- Ru (0001), bare, reaction Ru(acac)2(CO)2 → Ru(acac)(CO)2* + acac* (Ru(acac)2(CO)2 = bis(acetylacetonato)dicarbonylruthenium) at a full inhibitor layer of butanethiol (bound by BuSH → C4H9S* + ½ H2; 5.7 per nm²), 1.57 nm² cell, gas at 10 Pa: transition-state theory on optB88-vdW//r2SCAN+rVV10 (remark: not checked against measurements; a structure isn't fully relaxed; a surface atom is drawn up, over an unknown barrier; from a constrained structure, not a true saddle; the final products' energy is unknown; with estimated vibrations) log10 of the net rate per site in s⁻¹, ignoring competing reactions (150 °C) -84.7, log10 of the net rate per site in s⁻¹, ignoring competing reactions (250 °C) -69.2, log10 of the net rate per site in s⁻¹, ignoring competing reactions (350 °C) -58.6
- a-SiO2 slab with 4.1 surface OH per nm², reaction Ru(tmm)(CO)3 → Ru(tmm)(CO)2* + CO (Ru(tmm)(CO)3 = tricarbonyl(trimethylenemethane)ruthenium) at a full inhibitor layer of (dimethylamino)dimethyl(octyl)silane (bound by SiMe2(nOct)(NMe2) + H* → SiC10H23* + C2H7N; 2.8 per nm²), less one molecule per cell,, 1.45 nm² cell, gas at 10 Pa: transition-state theory on r2SCAN+rVV10 (remark: not checked against measurements; an unconfirmed saddle; one patch of a glass that a learned potential made; the reference layer relaxed to a lower form; the separated products may be too high; the slab has a lower form; with estimated vibrations) log10 of the net rate per site in s⁻¹, ignoring competing reactions (150 °C) -16.5, log10 of the net rate per site in s⁻¹, ignoring competing reactions (250 °C) -13.7, log10 of the net rate per site in s⁻¹, ignoring competing reactions (350 °C) -11.8
- a-Al2O3 with 7.2 F/nm², reaction Ru(dmbd)(CO)3 → Ru(dmbd)(CO)2* + CO (Ru(dmbd)(CO)3 = tricarbonyl(2,3-dimethylbutadiene)ruthenium), 1.11 nm² cell, gas at 10 Pa: transition-state theory on ωB97M-V//r2SCAN+rVV10 (remark: r2SCAN+rVV10 missed its lab check on sticking probabilities; one patch of a glass that a learned potential made; the slab has a lower form) log10 of the net rate per site in s⁻¹, ignoring competing reactions (150 °C) -4.1, log10 of the net rate per site in s⁻¹, ignoring competing reactions (250 °C) -3.5, log10 of the net rate per site in s⁻¹, ignoring competing reactions (350 °C) -3.1, log10 of the net rate per site in s⁻¹, ignoring competing reactions (450 °C) -2.7
- 0.50 ML O/W(110) in the (2×1) phase (3-fold hollow sites), reaction MoCl5 → MoCl4* + Cl* at a full inhibitor layer of (dimethylamino)trimethylsilane (bound by SiMe3(NMe2) → SiC3H9* + C2H6N*; 1.2 per nm²), 1.70 nm² cell, gas at 10 Pa: transition-state theory on r2SCAN+rVV10 (remark: not checked against measurements; the product can fall back, so it assumes a further step that takes 1 s; with estimated vibrations) log10 of the net rate per site in s⁻¹, ignoring competing reactions (250 °C) 4.1, log10 of the net rate per site in s⁻¹, ignoring competing reactions (400 °C) 4.0, log10 of the net rate per site in s⁻¹, ignoring competing reactions (550 °C) 1.3
- Si0.5Ge0.5(100) with Si–Ge dimers each carrying OH on the Si and H on the Ge, the OH alternating sides along the row, reaction Ru(tmm)(CO)3 → Ru(tmm)(CO)2* + CO (Ru(tmm)(CO)3 = tricarbonyl(trimethylenemethane)ruthenium) at a full inhibitor layer of (dimethylamino)trimethylsilane (bound by SiMe3(NMe2) + H* → SiC3H9* + C2H7N; 3.3 per nm²), less one molecule per cell,, 1.22 nm² cell, gas at 10 Pa: transition-state theory on optB88-vdW//r2SCAN+rVV10 (remark: not checked against measurements; a spectator ligand has slipped on or left its metal; from a constrained structure, not a true saddle; one random arrangement of the alloy; the constraint may raise the top; the true top may be higher; with estimated vibrations) log10 of the net rate per site in s⁻¹, ignoring competing reactions (150 °C) -16.6, log10 of the net rate per site in s⁻¹, ignoring competing reactions (250 °C) -13.8, log10 of the net rate per site in s⁻¹, ignoring competing reactions (350 °C) -11.8
- bare Cu(111), reaction [C4H9S]* + SiH(NMe2)3 → NMe2* + [C4H9S]SiH(NMe2)2 (SiH(NMe2)3 = tris(dimethylamino)silane) at a full inhibitor layer of butanethiol (bound by BuSH → C4H9S* + ½ H2; 6.1 per nm²), less one molecule per cell,, 1.48 nm² cell, gas at 10 Pa: transition-state theory on r2SCAN+rVV10 (remark: not checked against measurements; from a constrained structure, not a true saddle; the final products' energy is unknown; with estimated vibrations) log10 of the net rate per site in s⁻¹, ignoring competing reactions (150 °C) -36.9, log10 of the net rate per site in s⁻¹, ignoring competing reactions (250 °C) -30.3, log10 of the net rate per site in s⁻¹, ignoring competing reactions (350 °C) -25.8
- a-HfO2 slab with 6.7 surface OH per nm², reaction [C4H9S]* + ZrCp(NMe2)3 → NMe2* + [C4H9S]Zr(C5H5)(NMe2)2 (ZrCp(NMe2)3 = (cyclopentadienyl)tris(dimethylamido)zirconium) at a full inhibitor layer of butanethiol (bound by BuSH + OH* → C4H9S* + H2O; 3.3 per nm²), less one molecule per cell,, 1.19 nm² cell, gas at 10 Pa: transition-state theory on rev-vdW-DF2//r2SCAN+rVV10 (remark: not checked against measurements; in the adsorbed product the ligand only bridges to the surface; no saddle was found; one patch of a glass that a learned potential made; the products lie above the transition state; with estimated vibrations) log10 of the net rate per site in s⁻¹, ignoring competing reactions (150 °C) -10.0, log10 of the net rate per site in s⁻¹, ignoring competing reactions (250 °C) -7.4, log10 of the net rate per site in s⁻¹, ignoring competing reactions (350 °C) -5.7
- β-Si3N4(0001) with 6.0 OH and 6.0 NH per nm², reaction O-H* + Si(nPr)(OMe)3 → O-Si(nPr)(OMe)2* + MeOH (Si(nPr)(OMe)3 = trimethoxy(propyl)silane), 1.50 nm² cell, gas at 10 Pa: transition-state theory on ωB97M-V//r2SCAN+rVV10 (remark: r2SCAN+rVV10 missed its lab check on sticking probabilities; a lower path may exist; the slab has a lower form) log10 of the net rate per site in s⁻¹, ignoring competing reactions (150 °C) -5.4, log10 of the net rate per site in s⁻¹, ignoring competing reactions (250 °C) -5.1, log10 of the net rate per site in s⁻¹, ignoring competing reactions (350 °C) -4.9, log10 of the net rate per site in s⁻¹, ignoring competing reactions (450 °C) -4.7
- Mo (110), bare, reaction MoO2Cl2 → MoOCl2* + O* at a full inhibitor layer of hexanethiol (bound by HexSH → C6H13S* + ½ H2; 5.9 per nm²), less one molecule per cell,, 1.54 nm² cell, gas at 10 Pa: transition-state theory on r2SCAN+rVV10 (remark: not checked against measurements; from a constrained structure, not a true saddle; the adsorbed precursor is ionized, so this holds only at about one per cell; the inhibitors move aside, over an unknown barrier; the reference layer relaxed to a lower form; the top may be a constrained point on the way into the layer; with estimated vibrations) log10 of the net rate per site in s⁻¹, ignoring competing reactions (250 °C) 1.9, log10 of the net rate per site in s⁻¹, ignoring competing reactions (400 °C) 1.4, log10 of the net rate per site in s⁻¹, ignoring competing reactions (550 °C) 1.1
- clean TiN(100), reaction Ru(tmm)(CO)3 → Ru(tmm)(CO)2* + CO* (Ru(tmm)(CO)3 = tricarbonyl(trimethylenemethane)ruthenium) at a full inhibitor layer of dichlorodimethylsilane (bound by SiMe2Cl2 → SiC2H6Cl* + Cl*; 1.7 per nm²), less one molecule per cell,, 1.78 nm² cell, gas at 10 Pa: transition-state theory on r2SCAN+rVV10 (remark: not checked against measurements; from a constrained structure, not a true saddle; its electronic state is in doubt; the product can fall back, so it assumes a further step that takes 1 s; with estimated vibrations) log10 of the net rate per site in s⁻¹, ignoring competing reactions (150 °C) -10.0, log10 of the net rate per site in s⁻¹, ignoring competing reactions (250 °C) -10.7, log10 of the net rate per site in s⁻¹, ignoring competing reactions (350 °C) -11.1
- model native oxide of W: a-WO3, 4.1 OH nm⁻², reaction Mo(MeCp)(CO)2(NO) → Mo(CO)2(NO)* + MeCp* (Mo(MeCp)(CO)2(NO) = dicarbonyl(methylcyclopentadienyl)(nitrosyl)molybdenum), 1.46 nm² cell, gas at 10 Pa: transition-state theory on r2SCAN+rVV10 (remark: this method missed its lab check on sticking probabilities; from a constrained structure, not a true saddle; one patch of a glass that a learned potential made; the product can fall back, so it assumes a further step that takes 1 s; with estimated vibrations) log10 of the net rate per site in s⁻¹, ignoring competing reactions (150 °C) -16.6, log10 of the net rate per site in s⁻¹, ignoring competing reactions (250 °C) -16.2, log10 of the net rate per site in s⁻¹, ignoring competing reactions (350 °C) -15.9, log10 of the net rate per site in s⁻¹, ignoring competing reactions (450 °C) -15.7
- clean CoSi2(111) surface with Si-Co-Si trilayer termination, reaction [C6H6N]* + Ru(tmm)(CO)3 → [C6H6N]Ru(tmm)(CO)2* + CO (Ru(tmm)(CO)3 = tricarbonyl(trimethylenemethane)ruthenium) at a full inhibitor layer of aniline (bound by aniline → C6H6N* + H*; 3.6 per nm²), 1.10 nm² cell, gas at 10 Pa: transition-state theory on rev-vdW-DF2//r2SCAN+rVV10 (remark: not checked against measurements; from a constrained structure, not a true saddle; the final products' energy is unknown; with estimated vibrations) log10 of the net rate per site in s⁻¹, ignoring competing reactions (150 °C) -60.6, log10 of the net rate per site in s⁻¹, ignoring competing reactions (250 °C) -49.6, log10 of the net rate per site in s⁻¹, ignoring competing reactions (350 °C) -42.1
- Co (0001), bare, reaction [C2H5O]* + HfCl4 → Cl* + [C2H5O]HfCl3 at a full inhibitor layer of ethanol (bound by EtOH → C2H5O* + ½ H2; 5.4 per nm²), less one molecule per cell,, 1.47 nm² cell, gas at 10 Pa: transition-state theory on rev-vdW-DF2//r2SCAN+rVV10 (remark: not checked against measurements; from a constrained structure, not a true saddle; other bonds change too; the reference layer relaxed to a lower form; the top may be a constrained point on the way into the layer; with estimated vibrations) log10 of the net rate per site in s⁻¹, ignoring competing reactions (150 °C) -2.3, log10 of the net rate per site in s⁻¹, ignoring competing reactions (250 °C) -1.9, log10 of the net rate per site in s⁻¹, ignoring competing reactions (350 °C) -1.6
- clean TiC(100), reaction RuCp2 → Ru(C5H5)* + C5H5* (RuCp2 = bis(cyclopentadienyl)ruthenium), 1.21 nm² cell, gas at 10 Pa: transition-state theory on optB88-vdW//r2SCAN+rVV10 (remark: r2SCAN+rVV10 missed its lab check on sticking probabilities; a lower path may exist; a structure isn't fully relaxed; the path was followed in a higher electronic state; with estimated vibrations) log10 of the net rate per site in s⁻¹, ignoring competing reactions (150 °C) -15.4, log10 of the net rate per site in s⁻¹, ignoring competing reactions (250 °C) -12.5, log10 of the net rate per site in s⁻¹, ignoring competing reactions (350 °C) -10.4, log10 of the net rate per site in s⁻¹, ignoring competing reactions (450 °C) -9.0
- Cu2O(100) with 5.6 bridging OH per nm² (a model of copper's native oxide), carrying the product of Mo(cht)(CO)3 → Mo(cht)(CO)2* + CO, reaction Mo(cht)(CO)2* + H2 → Mo(cht)(CO)(H2)* + CO, 1.43 nm² cell, gas at 10 Pa: transition-state theory on HSE06-D3(BJ)//r2SCAN+rVV10 (remark: not checked against measurements; an unconfirmed saddle; the adsorbed and transition states count from slightly different forms of the surface; with estimated vibrations) log10 of the net rate per site in s⁻¹, ignoring competing reactions (150 °C) -14.4, log10 of the net rate per site in s⁻¹, ignoring competing reactions (250 °C) -10.9, log10 of the net rate per site in s⁻¹, ignoring competing reactions (350 °C) -8.5, log10 of the net rate per site in s⁻¹, ignoring competing reactions (450 °C) -6.8
- amorphous-like RuO2 layer on Ru(0001) with 3.8 surface OH per nm² (modelling Ru's native oxide), reaction O-H* + CoCp2 → O-Co(C5H5)* + CpH (CoCp2 = bis(cyclopentadienyl)cobalt), 1.57 nm² cell, gas at 10 Pa: transition-state theory on rev-vdW-DF2//r2SCAN+rVV10 (remark: this method missed its lab check on sticking probabilities; an upper limit; crowded by its periodic images; its electronic state is in doubt; one patch of a glass that a learned potential made; the adsorbed molecule is an ion) log10 of the net rate per site in s⁻¹, ignoring competing reactions (150 °C) -9.8, log10 of the net rate per site in s⁻¹, ignoring competing reactions (250 °C) -5.4, log10 of the net rate per site in s⁻¹, ignoring competing reactions (350 °C) -2.5, log10 of the net rate per site in s⁻¹, ignoring competing reactions (450 °C) -1.2
- dimerized Si(100)-(2×1) slab bearing one NH2 per dimer along one side of the row and one H per dimer along the other, reaction N-H* + Ru(EtCp)2 → N-Ru(EtCp)* + EtCpH (Ru(EtCp)2 = bis(ethylcyclopentadienyl)ruthenium) at a full inhibitor layer of butanethiol (bound by BuSH + NH2* → C4H9S* + NH3; 3.4 per nm²), less one molecule per cell,, 1.18 nm² cell, gas at 10 Pa: transition-state theory on HSE06-D3(BJ)//r2SCAN+rVV10 (remark: not checked against measurements; crowded by its periodic images; with estimated vibrations) log10 of the net rate per site in s⁻¹, ignoring competing reactions (150 °C) -33.6, log10 of the net rate per site in s⁻¹, ignoring competing reactions (250 °C) -27.8, log10 of the net rate per site in s⁻¹, ignoring competing reactions (350 °C) -23.9
- hydroxylated (-111) surface of monoclinic ZrO2, with 4.5 bridging OH groups per nm², reaction [C2H5O]* + Ru(tmm)(CO)3 → [C2H5O]Ru(tmm)(CO)2* + CO (Ru(tmm)(CO)3 = tricarbonyl(trimethylenemethane)ruthenium) at a full inhibitor layer of ethanol (bound by EtOH + OH* → C2H5O* + H2O; 4.5 per nm²), 1.33 nm² cell, gas at 10 Pa: transition-state theory on ωB97M-V//r2SCAN+rVV10 (remark: not checked against measurements; an unconfirmed saddle; with estimated vibrations) log10 of the net rate per site in s⁻¹, ignoring competing reactions (150 °C) -20.3, log10 of the net rate per site in s⁻¹, ignoring competing reactions (250 °C) -16.6, log10 of the net rate per site in s⁻¹, ignoring competing reactions (350 °C) -14.0
- model of the native oxide film on cobalt, wurtzite CoO(0001) with bridging OH at a surface density of 5.7 nm⁻², reaction O-H* + HfCp2Me2 → O-Hf(C5H5)2Me* + CH4 (HfCp2Me2 = bis(cyclopentadienyl)dimethylhafnium), 1.40 nm² cell, gas at 10 Pa: transition-state theory on rev-vdW-DF2//r2SCAN+rVV10 (remark: this method missed its lab check on sticking probabilities; an approximate top, which may be no true saddle; the saddle covers only part of the step; this method nearly closes the oxide's gap) log10 of the net rate per site in s⁻¹, ignoring competing reactions (150 °C) -0.3, log10 of the net rate per site in s⁻¹, ignoring competing reactions (250 °C) -0.7, log10 of the net rate per site in s⁻¹, ignoring competing reactions (350 °C) -0.9, log10 of the net rate per site in s⁻¹, ignoring competing reactions (450 °C) -1.1